First-principles data

formula & space group & case & functional & remark & result \\
\hline
tetragonal Ta5Zr2 & I4/mmm, no. 139 & - & MACE-MPA-0 (machine-learned potential) & - & frequency of the lowest Γ-point optical mode (negative values denote imaginary frequencies) 45.59 cm⁻¹ \\
triclinic C10H24Cu2N4O8 & P-1, no. 2 & at 0.5 GPa & rev-vdW-DF2+U & not the ground state; doubtful & direction-averaged hole mass mh (harmonic mean) 2.810 m₀ \\
trigonal Na2Sb2Th & P-3m1, no. 164 & - & r²SCAN & - & CBM effective mass 0.64 m₀ \\
Hf2Co2Pt & P4/mbm & - & PBEsol & - & bulk modulus B 195 GPa \\
tetragonal Se2Zr & P4/nmm, no. 129 & on the lattice of PuSe2 & PBEsol & - & density of states within about 0.2 eV of the Fermi energy 0.552 states/eV per atom \\
KMg4Bi3 & P4/mmm & - & HSE06 & - & calculated minimum direct band gap 0.976 eV \\
monoclinic AgBSe2 & C2/c, no. 15 & - & r²SCAN & - & calculated Eg 1.20 eV \\
tetragonal Cd2SeTe & P4/nmm, no. 129 & - & r2SCAN+rVV10 & - & density of states within about 0.2 eV of the Fermi energy 0.215 states/eV per atom \\
Zn2V2O7 & C2/c & - & PBE+U & - & heat of formation -2.17 eV/atom \\
tetragonal AgAl5Cu4 & P4/mmm, no. 123 & - & PET-OMat-S (machine-learned potential) & - & Hill-averaged shear modulus GH 24.54 GPa; Hill-averaged Young's modulus 68.36 GPa; single-crystal elastic constant C11 143.9 GPa; single-crystal elastic constant C12 92.06 GPa; single-crystal elastic constant C13 96.74 GPa; single-crystal elastic constant C33 109.1 GPa \\
Hf2NbAl & Cmcm & -3% uniaxial strain along [001], other dimensions held & TASK & - & density of states within about 0.2 eV of the Fermi energy 0.687 states/eV per atom \\
trigonal Hf2S4Se2V & P3m1, no. 156 & - & HSE06+D3(BJ) & doubtful: it includes the strain energy of another functional's geometry & heat of formation -1.33 eV/atom \\